First-principles data

We ran HSE06 on r²SCAN geometries on a Ga atom (bonded to 4 O at 1.80 to 1.94 Å) in InGaZnO<sub>4</sub> (amorphous, low density, 5.24 g/cm³) (pristine, quenched model 2) (remark: such values missed their lab check; a learned potential made the glass; the sign means little, as η is near 1) and found that its quadrupole coupling C_Q of ⁷¹Ga is -21.3 MHz.
When a Ga atom (bonded to 4 O at 1.80 to 1.91 Å) (the higher in coupling of 2 such) in amorphous InGaZnO_x (In/Ga/Zn molar ratio 2/1/1) (pristine, quenched model 1) is calculated with LAK on r²SCAN geometries (remark: such values missed their lab check; a learned potential made the glass), the quadrupole coupling C_Q of ⁷¹Ga is 19.1 MHz.
We ran r²SCAN on a Ga atom (bonded to 5 O; 3.23 Å from the defect) at interstitial H (charge -1; as H on metal; nearest metals Ga at 1.5 Å, Ga at 2.9 Å, Ga at 2.9 Å, Ga at 3.0 Å and Ga at 3.0 Å) in a-Ga<sub>2</sub>O<sub>3</sub> (remark: such values missed their lab check; a learned potential made the glass; usually not the lowest form at this charge; includes a lasting rearrangement of the glass) and found that its quadrupole coupling C_Q of ⁷¹Ga is 15.8 MHz and its field-gradient asymmetry η is 0.54.